Simulation summary

At the r²SCAN+rVV10 level, Rb2ThI4Br2 (C2/m) shows an electron effective mass along [010] of 3.0 m_0, a me* (3° from [001]) of 3.9 m_0 and a me* (3° from a*) of 12 m_0.

At the r2SCAN level, CsAs4F13 (#82) shows an effective mass of conduction electrons within the a–b plane of 1.9 m_0 and a c-axis electron effective mass of 9.6 m_0.

According to r2SCAN, Rb3PuNb2O8 (P-3m1) has an effective mass of conduction electrons within the a–b plane of 3.4 m_0.

According to r²SCAN+U+rVV10, NH4Fe(HCO2)Cl2 (C2/c) has a me* (14° from [001]) of 6.8 m_0, an electron effective mass along [010] of 9.2 m_0 and a me* (14° from a*) of 23 m_0.

According to r²SCAN+U, BaFe2(P2O7)2 (C2/c) has a c-axis electron effective mass of 2.8 m_0.

At the r2SCAN level, Na3Er(PO4)2 (C2/m) shows an effective mass mn* for electrons 12° away from [101] of 0.48 m_0, a me* along [10−1] of 0.50 m_0 and an electron effective mass along [010] of 0.52 m_0.

According to r2SCAN, potassium nitrate-IV has an electron effective mass along [010] of 2.8 m_0, an electron m* (∥ a) of 14 m_0 and a c-axis electron effective mass of 15 m_0.

At the r²SCAN+U level, PaV3O6 (#146) shows an effective mass of conduction electrons within the a–b plane of 10 m_0 and a c-axis electron effective mass of 1.3 m_0.

At the r²SCAN+U level, TlFe(CO3)2 (#148) shows an effective mass of conduction electrons within the a–b plane of 5.4 m_0.

At the r²SCAN+rVV10 level, C10H12N2O2S (#2) shows a conduction-band effective mass at 4° from the a axis of 2.2 m_0, an electron effective mass me* (7° off the b-axis) of 19 m_0 and an effective mass of electrons at an angle of 3° to the normal of the ab plane of 36 m_0.

According to r²SCAN+U, CaNiNpO6 (C2/c) has an electron effective mass along [010] of 27 m_0 and a me* (3° from a*) of 47 m_0.

At the r2SCAN level, CaPdF6 (#166) shows an effective mass of conduction electrons within the a–b plane of 2.9 m_0 and a c-axis electron effective mass of 1.0 m_0.